DFT results

compound  system  theory  remark  activation energy relative to the separately adsorbed reactants [eV]
step from cyclo[C(CH₂CH)CH(O)CHCHCHCH]* and O* (initial state) to cyclo[C(CHCH)CH(O)CHCHCHCH]* and OH* (final state) on the Ru(10-11) facet  -  rev-vdW-DF2  this method missed its lab check  1.36
reaction H2O* + O* → 2 OH* on Si-terminated C49-TiSi2(021) (axes a < c < b)  -  optB88-vdW//rev-vdW-DF2  the same calculation in rev-vdW-DF2 missed its lab check  0.08
surface reaction WF₆(ads) + BH₂(ads) → WF₅(ads) + BH₂F(ads) on W(110)  -  r2SCAN+rVV10//rev-vdW-DF2  the same calculation in rev-vdW-DF2 missed its lab check; an adsorbed state has a lower form, perhaps behind a barrier; the path may rise further; only an estimate, as no saddle converged; further bonds break past the saddle  0.44
WCl₅ + SiI₃ → WCl₄ + SiClI₃ reaction with all species adsorbed on the Si-terminated (112) surface of the tetragonal phase of WSi₂  -  RPBE//rev-vdW-DF2  a much lower path may exist; a reactant or product has no intact minimum; further bonds break past the saddle  1.47
reaction TiI₂* + H* → TiI* + HI* on the N/Ti-terminated TiN(100) surface  -  r2SCAN+rVV10//rev-vdW-DF2  the same calculation in rev-vdW-DF2 missed its lab check; the saddle is mainly another motion than the bond's breaking  2.75
reaction Ir(MeCp)(cod)* + O* → Ir(MeCp)* + cyclo[CH(O)CH2CH2CHCHCH2CH2CH]* on Ir(211)  cod: 1,5-cyclooctadiene  RPBE//rev-vdW-DF2  a much lower path may exist  2.69
the reaction Al(CH3)3Cl* + Ir(CO)3* → Ir(CH3)(CO)3* + Al(CH3)2Cl* on Al/Ir-terminated IrAl(110)  -  rev-vdW-DF2  this method missed its lab check; only an estimate, as no saddle converged  1.01
reaction NH3* + Cl* → NH2* + HCl* on Mo/Si-terminated tetragonal MoSi2(110)  -  r2SCAN+rVV10//rev-vdW-DF2  the same calculation in rev-vdW-DF2 missed its lab check  1.55
reaction Co(Cp)* + O* → Co(cyclo[CCHCHCHCH])* + OH* on Co(0001)  -  r2SCAN+rVV10//rev-vdW-DF2  the same calculation in rev-vdW-DF2 missed its lab check  1.01
surface reaction MoO₂Br₂(ads) + AlH₃(ads) → AlH₃Br(ads) + MoO₂Br(ads) on Mo(110)  -  RPBE//rev-vdW-DF2  the path may rise further; only an estimate, as no saddle converged  0.86
NH₃* + O* -> NH₂* + OH* step on the Si-terminated CoSi₂(111) slab  -  RPBE//rev-vdW-DF2  a lower minimum lies just before the saddle; the top lies below the separated reactants or products  -0.22
reaction NiCp(NO)* + H* → Ni(NO)* + CpH* on Al/Ni-terminated NiAl(110)  -  RPBE//rev-vdW-DF2  the saddle is only one stage's, and another may be higher; DFT didn't follow the whole path  1.83
the reaction RhF6* + Al* → RhF5* + AlF* on Rh(111)  -  optB88-vdW//rev-vdW-DF2  the same calculation in rev-vdW-DF2 missed its lab check; the barrier may be too low, as DFT didn't follow the whole path; a lower minimum lies just before the saddle  0.13
TiCl₄* + AlH₃* ⟶ AlH₃Cl* + TiCl₃* step at the Al-terminated γ-TiAl (110) slab  -  RPBE//rev-vdW-DF2  -  0.50
the reaction CHCHC(CHC)CHCH* + O* → CHCHC(CHC)CHC* + OH* on Ni(111)  -  optB88-vdW//rev-vdW-DF2  the same calculation in rev-vdW-DF2 missed its lab check  1.40
the reaction Co(tmeda)(C2H5)Cl* + H* → Co(tmeda)Cl* + C2H6* on Al/Co-terminated CoAl(110)  tmeda: tetramethylethylenediamine  r2SCAN+rVV10//rev-vdW-DF2  the same calculation in rev-vdW-DF2 missed its lab check; the energy of spin polarization is rev-vdW-DF2's; the program warned about an electronic state; the slab's lower magnetic state isn't used  1.20
step in which adsorbed AlI₂ and adsorbed CuCl react to give adsorbed AlClI₂ and adsorbed Cu on Al-terminated θ-CuAl₂(001)  -  optB88-vdW//rev-vdW-DF2  the same calculation in rev-vdW-DF2 missed its lab check  0.29
reaction of adsorbed H₂ with adsorbed Br to give adsorbed HBr and adsorbed H on the (111) surface of Al₃Sc terminated by both Al and Sc  -  optB88-vdW//rev-vdW-DF2  the same calculation in rev-vdW-DF2 missed its lab check  1.42
conversion of Ru(CH₃CH(CH₂)CH₃)Cl₃* + H* to RuCl₃* + CH₃CH(CH₃)CH₃* over the Al-terminated (100) surface of RuAl  -  rev-vdW-DF2  this method missed its lab check; a lower minimum lies just before the saddle  0.37
the reaction Ti(N(CH3)2)2Cl* + Al(CH3)2Cl2* → Ti(N(CH3)2)2(CH3)Cl* + Al(CH3)Cl2* on Al-terminated Al3Ti(110)  -  r2SCAN+rVV10//rev-vdW-DF2  the same calculation in rev-vdW-DF2 missed its lab check; only an estimate, as no saddle converged  1.32
surface reaction NH₃(ads) + F(ads) → NH₂(ads) + HF(ads) on Si-terminated PtSi(011) (lattice parameters b < a < c)  -  rev-vdW-DF2  this method missed its lab check; the saddle is mainly another motion than the bond's breaking; the top lies below the separated reactants or products  1.45